DFT-r2SCAN predicts that Al₃YC₃ in P6₃/mmc has a nearest neighbours (Al–C) of 1.97 Å and a nearest neighbours (Y–C) of 2.55 Å.
DFT-HSE06 gives the C_O–Fᵢ center in bixbyite indium(III) oxide (remark: C_O–F_i(+3) can rearrange into a lower defect; C_O–F_i(+3) may not be converged; C_O(+6) may not be converged; F_i can rearrange into a lower defect) a binding energy (positive if they attract) (Fermi level at mid-gap) of 1.19 eV.
DFT-HSE06 predicts that Nb_Zr in Pb₂ZrTiO₆ (PZT 50/50) in R3m has a zero phonon line (hole capture at charge 0) of 3.28 eV, a relaxation energy (hole capture at charge 0) of 1.00 eV, a mean phonon energy (hole capture at charge 0) of 73 meV, a classical barrier to nonradiative capture (hole capture at charge 0) of 1.29 eV, an emission peak if radiative (hole capture at charge 0) of 2.28 eV and an emission width at 300 K (hole capture at charge 0) of 0.68 eV.
DFT-r2SCAN predicts that a (0001) slab of NbHf₄C₅ in R3̄m (terminated by a half layer of Nb over C) has a work function of 3.03 eV.